Calculated properties

According to PBE0-D3(BJ)/SMD//B3LYP-D4, the aqueous cleavage of the Si-N bond of Si(OH)3-NHBH2 (a cluster model of SiBN) by water (3 further explicit waters, in pure water, associative path) (remark: this method missed its lab check) has a Gibbs energy of the reactant complex relative to the separated reactants (25 °C) of 8.8 kJ/mol, a Gibbs energy of the intermediate relative to the separated reactants (adduct, 25 °C) of 87.8 kJ/mol, a Gibbs energy of the second transition state relative to the separated reactants (Si-N breaks and H transfer, 25 °C) of 104.0 kJ/mol and a Gibbs energy of the product complex relative to the separated reactants (25 °C) of -31.2 kJ/mol.

At the PBE0-D3(BJ)/SMD//B3LYP-D4 level, Si-Cl hydrolysis (aq., HF-assisted, Si(SiH3)3-Cl cluster for post-halogen-etch Si) (explicit solvation by 3 further H2O, 1 mol dm⁻³ etchant, by an associative mechanism) (remark: this method missed its lab check) shows a Gibbs energy of the reactant complex relative to the separated reactants (25 °C) of 31.4 kJ/mol, a Gibbs energy of the intermediate relative to the separated reactants (adduct, 25 °C) of 35.1 kJ/mol, a Gibbs energy of the second transition state relative to the separated reactants (Si-Cl breaks and H transfer, 25 °C) of 37.2 kJ/mol and a Gibbs energy of the product complex relative to the separated reactants (25 °C) of 18.0 kJ/mol.